compound; symmetry; system; functional; remark; result
Ru (0001), bare; -; "reaction [CH3O3S]* + HfCl4 → Cl* + [CH3O3S]HfCl3* at a full inhibitor layer of methanesulfonic acid (bound by MeSO3H → CH3SO3* + ½ H2; 5.7 per nm²), 1.57 nm² surface unit cell"; r²SCAN+rVV10; "not checked against measurements; the top may be a constrained point on the way into the layer"; E_TS relative to the separated reactants -0.16 eV
normal Hf-O bond near the interface of a-HfO₂ on a-In₂O₃; -; 1.5 Å into the amorphous HfO2 from interface 2, total charge 0, reaction: among the atoms of Hf-O + H2, a step that breaks In-O, In-O, In-O, In-O, In-O, O-Hf and H-H and forms In-O, In-O, In-O, In-O, In-O, In-O, In-O, O-H and O-H; r2SCAN; "one path at one site in one model; a more direct path may be much lower; an end point may not be fully relaxed; may include a change elsewhere in the stack; more than one step, with one saddle converged; not checked against measurements"; energy of the transition state with respect to the neutral site plus free H₂ 1.60 eV
rutile GeO2; P42/mnm; F on O's site, charge +1; r2SCAN; -; "interatomic separation r(F-Ge) for the 2 Ge atoms closest to F 2.02 Å; F–Ge bond-stretching force constant (2 nearest Ge neighbours) 0.8 eV/Å²; F–Ge distance (3rd nearest Ge atom) 2.07 Å; F–Ge stretching force constant for the 3rd nearest Ge atom -0.8 eV/Å²; nearest-neighbor F–O distance 2.41 Å; F–O stretching force constant for the nearest O atom 5.8 eV/Å²"
NiSi; Pnma; Ni on Si's site paired with one Si vacancy; r2SCAN; "not checked against measurements; its lowest form is Ni vacancy plus 2 × Ni on Si's site; uses lower magnetic states in which it wasn't relaxed"; "migration volume along b 5.8 Å³; harmonic transition state theory (hTST) attempt frequency for jumps along b 0.15 THz; absolute value of the imaginary vibrational frequency of the transition state for the hop along b 1.8 THz"
superlattice of alternating rutile TiO₂ and HfO₂ layers in the (001) orientation; -; (m, n) = (5, 1) cation layers, stress σ = 0, space group C2/m; HSE06 on r²SCAN+rVV10 geometries; "not checked against measurements; the rutile cell can't hold a distortion that may lower it"; theoretical bandgap energy 3.58 eV
GaN; -; Ge_Ga–V_Ga pair, charge 0, spin 1, about C1 symmetry, nucleus: Ga with 4 N at 1.92 to 1.95 Å, 1.93 Å from the atom with the most spin; PBEsol on HSE06 geometries; the isotropic part lacks core polarization; "gallium-69 contact hyperfine constant -39.4 MHz; b(⁶⁹Ga) (axial hf term, A∥ = a + 2b) 1.66 MHz"
melt-quenched amorphous InGaZnO₄ (quench rate 3 K/ps); -; O atom (bonded to 3 In at 2.05 to 2.34 Å), quenched structure 4, no defects; r²SCAN with semicore states; "such values missed their lab check; a learned potential made the glass"; ¹⁷O quadrupolar coupling constant C_Q 3.51 MHz
the aqueous cleavage of the In-P bond of In(OH)2(H2O)-PH2 (a cluster model of InP) by water; -; 3 further explicit waters, in pure water, hydrolysis; B3LYP-D4/C-PCM; "this method missed its lab check; rough, as its top isn't a saddle; the metal has fewer neighbors than in many solids, so may react far more easily than its film; the metal may hold too few waters; ωB97M-V's barriers on metals are below measured ones"; G(top) − G(bottom) at 25 °C for the two points that set the ωB97M-V barrier 102.8 kJ/mol